Simulation summary

tricarbonyl(1,3-cyclohexadiene)ruthenium adsorbed on bare α-MoO3(010), coverage 0.77 per nm², intact | r²SCAN+rVV10 (remark: the gap nearly closes, so it's sensitive to the cell and method) | closest nonbonded contact between adsorbate O and surface Mo: 3.62 Å | largest Ru-C bond length change upon adsorption: 0.026 Å